Computed values

Q: What does mBEEF give for MnIr₂Co (space group I-4m2, tetragonal)?
A: The magnetic moment is 1.07 μB/atom.

Task: estimate the vdW-DF2 result for the (010) surface of AgCoF4 (space group Cmmm) (14.5 Å film) (remark: not the ground state).
Answer: magnetic moment 0.44 μB/atom

Q: What does PBEsol give for the (010) facet of IrCoNiAl₃ (space group Amm2, orthorhombic) (4.1 Å thick layer)?
A: The magnetic moment is 0.00 μB/atom.

Q: What does rVV10 give for a sheet of TaMn2S6 (space group C2/m) (1 layer) (remark: doubtful: the k-mesh, or the interpolation on it, may be too coarse)?
A: The magnetic moment is 0.58 μB/atom.

Task: estimate the N12 result for Co₂TeO₃Cl₂ (space group P2₁/m, monoclinic).
Answer: magnetic moment 0.75 μB/atom

Task: estimate the PBEsol result for a (0001) film of MnPt₂Ni₉ (thickness ≈ 12 Å, indexed as {111} in the underlying cubic cell, Co substituted for the outermost Ni).
Answer: magnetic moment 1.09 μB/atom

Q: What does PBEsol give for MnV₂Co₆Ge₃ (space group Immm, orthorhombic)?
A: The magnetic moment is 0.91 μB/atom.

Task: estimate the r2SCAN result for a (100) film of ZrCoPt2 (about 8 Å thick ({110} on the underlying tetragonal axes)).
Answer: magnetic moment 0.36 μB/atom

Task: estimate the PBEsol result for Fe₄Co₄Ni₅ (space group I4/m, tetragonal).
Answer: magnetic moment 1.55 μB/atom

Task: estimate the HSE06 result for the (110) facet of CrRh₂Te₄ (space group C2/m, monoclinic) (3.8 Å thick layer).
Answer: magnetic moment 0.29 μB/atom

Task: estimate the WC result for the (110) facet of CoPt₃ (space group P4/mmm, tetragonal) (7.7 Å thick layer) (remark: doubtful).
Answer: magnetic moment 0.68 μB/atom

Q: What does MS-B86bl give for the (10-10) facet of Ti₃Pd₄In₂ (space group P-3m1, trigonal) (7.7 Å thick layer)?
A: The magnetic moment is 0.21 μB/atom.

Task: estimate the rVV10 result for a sheet of HfZrV₂Se₈ (space group C2/m, monoclinic) (1 ML).
Answer: magnetic moment 0.19 μB/atom

Task: estimate the vdW-DF-C09 result for Pt₂Ni (space group I4₁/amd, tetragonal).
Answer: magnetic moment 0.41 μB/atom

Q: What does HSE03 give for a (100) film of YMn₂GeSi (ca. 8 Å thick)?
A: The magnetic moment is 1.42 μB/atom.

Q: What does r2SCAN give for a (11-20) film of In₂AuCoSb₂ (about 9 Å thick, orientation given in the ordered crystal's axes, with silver in place of the outermost indium)?
A: The magnetic moment is 0.18 μB/atom.

Q: What does HSE06 give for the (010) facet of LaMoO₄ (space group C2/c, monoclinic) (5.7 Å thick layer)?
A: The magnetic moment is 0.17 μB/atom.

Q: What does GAM give for Fe₂C (space group Pbcm, orthorhombic)?
A: The magnetic moment is 1.26 μB/atom.
Experiment gives Fe2C (ε) a saturation moment per atom of 1.15 μB.

Task: estimate the HSE06 result for the (100) surface of Co4Ni5 (space group I4/mmm) (7.4 Å film).
Answer: magnetic moment 1.34 μB/atom

Q: What does mBEEF give for CoPd₃ (space group C2/m, monoclinic)?
A: The magnetic moment is 0.73 μB/atom.
In the lab, CoPd3 (phase not stated) shows a saturation moment per atom of 0.84 μB.

Task: estimate the r²SCAN+rVV10 result for the (010) facet of CsVSSe₂ (space group P-1, triclinic) (19.7 Å thick layer).
Answer: magnetic moment 0.27 μB/atom

Task: estimate the PBEsol result for CsCoF₃ (space group P6₃/mmc, hexagonal).
Answer: magnetic moment 0.60 μB/atom

Q: What does r2SCAN give for a (010) film of BaSr₂FeO₅ (roughly 12 angstroms thick, using the ordered phase's crystallographic axes)?
A: The magnetic moment is 0.44 μB/atom.

Task: estimate the PBEsol result for the (110) facet of eta-Mn₃N₂ (5.9 Å thick layer) (remark: not the ground state).
Answer: magnetic moment 1.48 μB/atom